Calculated properties

* Sn2MgAs2 (Cmc2_1, orthorhombic): MACE-MPA-0 (machine-learned potential) atomic volume 25.7 Å³/atom
* VZrS3Te (P3m1), on the lattice of HfZrS3Te: PBEsol+DMFT largest persistent d-electron local moment in the paramagnet 1.441 Bohr magnetons, largest equal-time local magnetic moment of any d shell 2.204 Bohr magnetons, ratio of the quasiparticle effective mass to the band mass 2.683
* SnZnCo2 (Fm-3m, cubic), +0.8% biaxial strain in the (110) plane: DFT (PBEsol) mean density of states in a window of roughly ±0.2 eV centred on EF 0.678 states/eV per atom, mean Fermi velocity ⟨vF⟩ 2.942 10⁵ m/s, spin polarization near EF 32.12 %, largest local magnetic moment (spin contribution) 0.207 Bohr magnetons, E_strained − E_unstrained 1.462 meV per atom, average in-plane stress (σxx + σyy)/2 (tensile > 0) 2.256 GPa
* CuNbTiHf (P4mm, tetragonal): PBEsol+SOC mean density of states in a window of roughly ±0.2 eV centred on EF 1.123 states/eV per atom, mean Fermi velocity ⟨vF⟩ 3.246 10⁵ m/s